Task: estimate the DFT (r2SCAN) result for a neutral F vacancy in a sheet of SrBiS2F (20-atom cell) (remark: doubtful).
Answer: work function 3.4 eV

Task: estimate the DFT (LDA) result for a sheet of 3R-MoS2 (R3m) (4 layers).
Answer: calculated band gap 0.9 eV

Task: estimate the DFT (PBE) result for the (100) surface plane of CoZrP2 (P4/nmm) (3.6 Å slab).
Answer: surface energy 1.5 J/m2

Q: What does DFT (PBE) give for Y2In2Ga3AlN8 (Pm)?
A: The mean electron mass is 0.15 m_e.

Task: estimate the DFT (PBE) result for the (100) surface plane of Mo2CoS4 (C2/m) (16.9 Å slab).
Answer: work function 3.8 eV

Task: estimate the MACE-MPA-0+D3(BJ) (machine-learned potential) result for a Br atom occupying a S lattice site (BrS) in ordered GaSe0.75S0.25 (P3m1) (on 1 of 4 sublattice sites).
Answer: substitution energy 0.2 eV

Q: What does revPBE give for the (100) surface plane of ordered PbSe0.6Te0.4 (C2/m) (12.9 Å slab)?
A: The ionization energy is 4.4 eV.

Q: What does DFT (PBEsol) give for a Ga atom occupying a Si lattice site (GaSi) in ordered TiSi0.5Ge0.5 (Pmmm) (on 1 of 8 sublattice sites)?
A: The density of states within about 0.4 eV of the Fermi level is 0.631 states/eV per atom.